{"compound": "loss of one Cl atom from adsorbed SiCl₂I to the surface, forming SiClI* and Cl*, on Si-terminated NiSi₂(111)", "method": "rev-vdW-DF2", "remark": "this method missed its lab check", "activation barrier from the adsorbed reactant [eV]": 0.80}
{"compound": "splitting of adsorbed HfCl₄ into adsorbed HfCl₃ and one chlorine adatom on the silicon-terminated (210) face of HfSi (axis lengths b < c < a)", "method": "rev-vdW-DF2", "remark": "this method missed its lab check", "activation barrier from the adsorbed reactant [eV]": 0.40, "energy of the transition state relative to the gas-phase reactant [eV]": -2.30}
{"compound": "SiH₃F* dissociation to SiH₂F* + H* at the (110) surface of molybdenum", "method": "optB88-vdW//rev-vdW-DF2", "remark": "the same calculation in rev-vdW-DF2 missed its lab check; it probably has a faster way to split", "activation barrier from the adsorbed reactant [eV]": 0.01, "energy of the transition state relative to the gas-phase reactant [eV]": -2.29}
{"compound": "reaction AlH(dmap)* → AlH* + dmap* on Cu(111)", "system": "dmap: 1-dimethylamino-2-propoxide", "method": "optB88-vdW//rev-vdW-DF2", "remark": "the same calculation in rev-vdW-DF2 missed its lab check; the saddle has no imaginary mode on a rigid slab; DFT didn't follow the whole path", "activation barrier from the adsorbed reactant [eV]": 1.69}
{"compound": "the reaction CH3CO* → CH3* + CO* on Ir(211)", "method": "r2SCAN+rVV10//rev-vdW-DF2", "remark": "the same calculation in rev-vdW-DF2 missed its lab check", "activation barrier from the adsorbed reactant [eV]": 0.89}
{"compound": "elementary step AlF₃* → AlF₂* + F* at the Al/Co-terminated (110) surface of CoAl", "method": "optB88-vdW//rev-vdW-DF2", "remark": "the same calculation in rev-vdW-DF2 missed its lab check", "activation barrier from the adsorbed reactant [eV]": 0.67, "energy of the transition state relative to the gas-phase reactant [eV]": -1.25}
{"compound": "elementary step CH₃NH* → CH₂NH* + H* at the Co/Si-terminated (100) surface of CoSi", "method": "optB88-vdW//rev-vdW-DF2", "remark": "the same calculation in rev-vdW-DF2 missed its lab check", "activation barrier from the adsorbed reactant [eV]": 0.97}
{"compound": "AlCl₃* dissociation to AlCl₂* + Cl* at the (211) surface of rhodium", "method": "rev-vdW-DF2", "remark": "this method missed its lab check; it probably has a faster way to split", "activation barrier from the adsorbed reactant [eV]": 0.02, "energy of the transition state relative to the gas-phase reactant [eV]": -3.02}
{"compound": "reaction N₂* → 2 N* on Si-terminated TaSi₂(101̄2)", "method": "rev-vdW-DF2", "remark": "this method missed its lab check", "activation barrier from the adsorbed reactant [eV]": 0.95, "energy of the transition state relative to the gas-phase reactant [eV]": 0.55}
{"compound": "the reaction SiH3* → SiH2* + H* on Ni-terminated δ-Ni2Si(100) (axes b < a < c)", "method": "r2SCAN+rVV10//rev-vdW-DF2", "remark": "the same calculation in rev-vdW-DF2 missed its lab check; the top lies below the separated reactants or products", "activation barrier from the adsorbed reactant [eV]": 0.42}
{"compound": "CH₂OH* dissociation to HCHO* + H* at the (101̄1) surface of ruthenium", "method": "r2SCAN+rVV10//rev-vdW-DF2", "remark": "the same calculation in rev-vdW-DF2 missed its lab check", "activation barrier from the adsorbed reactant [eV]": 0.67}
{"compound": "reaction N2* → 2 N* on Si-terminated tetragonal MoSi2(112) precovered with 16.9 Si per nm²", "system": "supercell area of 1.24 nm²", "method": "optB88-vdW//rev-vdW-DF2", "remark": "the same calculation in rev-vdW-DF2 missed its lab check on clean surfaces' barriers; the surface itself rearranges; the layer rearranges into a lower form than its reference; the layer has a lower arrangement that the search missed; counts from the reactant's rearranged layer", "activation barrier from the adsorbed reactant [eV]": 0.54, "reverse activation barrier from the separately adsorbed products [eV]": 2.01}
{"compound": "H scission step AlH₃(N(CH₃)₃)* → AlH₂(N(CH₃)₃)* + H* on the Al/Ni termination of NiAl(110)", "method": "r2SCAN+rVV10//rev-vdW-DF2", "remark": "the same calculation in rev-vdW-DF2 missed its lab check", "activation barrier from the adsorbed reactant [eV]": 0.09, "energy of the transition state relative to the gas-phase reactant [eV]": -2.26}
{"compound": "reaction Ti(N(CH3)2)2(CH3)Cl* → Ti(N(CH3)2)2Cl* + CH3* on Al-terminated Al3Ti(110)", "method": "rev-vdW-DF2", "remark": "this method missed its lab check", "activation barrier from the adsorbed reactant [eV]": 0.48}
{"compound": "the reaction TaCl5* → TaCl4* + Cl* on N-terminated ε-TaN(10-11)", "method": "r2SCAN+rVV10//rev-vdW-DF2", "remark": "the same calculation in rev-vdW-DF2 missed its lab check; it probably has a faster way to split", "activation barrier from the adsorbed reactant [eV]": 0.02, "energy of the transition state relative to the gas-phase reactant [eV]": -4.53}
{"compound": "loss of one Cl atom from adsorbed Ta(CH₃)₂Cl to the surface, forming Ta(CH₃)₂* and Cl*, on Al-terminated Al₃Ta(110)", "method": "optB88-vdW//rev-vdW-DF2", "remark": "the same calculation in rev-vdW-DF2 missed its lab check", "activation barrier from the adsorbed reactant [eV]": 0.51}
{"compound": "loss of one H atom from adsorbed CHC to the surface, forming C2* and H*, on Si-terminated TiSi₂ (C54) (111)", "method": "RPBE//rev-vdW-DF2", "remark": "the surface itself rearranges", "activation barrier from the adsorbed reactant [eV]": 1.39}
{"compound": "dissociation step *W(OH)F₄ → *WF₄ + *OH on the (110) facet of W", "method": "r2SCAN+rVV10//rev-vdW-DF2", "remark": "the same calculation in rev-vdW-DF2 missed its lab check", "activation barrier from the adsorbed reactant [eV]": 0.11}
{"compound": "SiH₂I₂(ads) → SiHI₂(ads) + H(ads) on Si-terminated IrSi(011) (axes b < a < c)", "method": "r2SCAN+rVV10//rev-vdW-DF2", "remark": "the same calculation in rev-vdW-DF2 missed its lab check; it probably has a faster way to split", "activation barrier from the adsorbed reactant [eV]": 0.02, "energy of the transition state relative to the gas-phase reactant [eV]": -0.83}
{"compound": "reaction Ni(CH2CHCH2)(Cp)* → Ni(CH2CHCH2)* + (Cp)* on Ni/Si-terminated NiSi(010) (axes b < a < c)", "method": "optB88-vdW//rev-vdW-DF2", "remark": "the same calculation in rev-vdW-DF2 missed its lab check; the path may rise further; only an estimate, as no saddle converged", "activation barrier from the adsorbed reactant [eV]": 0.09, "energy of the transition state relative to the gas-phase reactant [eV]": -2.12}
{"compound": "dissociation step *CH₃NCH → *CH₃N + *CH on the (100) facet of TiN terminated by both N and Ti", "method": "rev-vdW-DF2", "remark": "this method missed its lab check", "activation barrier from the adsorbed reactant [eV]": 1.65}
{"compound": "the reaction CHCCHCHC* → CCHCHC* + CH* on Al-terminated γ-TiAl(110)", "method": "rev-vdW-DF2", "remark": "this method missed its lab check", "activation barrier from the adsorbed reactant [eV]": 0.48}
{"compound": "CH₃I* dissociation to CH₃* + I* at the (111) surface of nickel", "method": "rev-vdW-DF2", "remark": "this method missed its lab check", "activation barrier from the adsorbed reactant [eV]": 0.51, "energy of the transition state relative to the gas-phase reactant [eV]": -0.46}
{"compound": "Mo(HF)NF₃_ads → MoNF₃_ads + HF_ads on Mo₂N(001) (β phase, Mo/N surface termination)", "method": "RPBE//rev-vdW-DF2", "activation barrier from the adsorbed reactant [eV]": 0.08}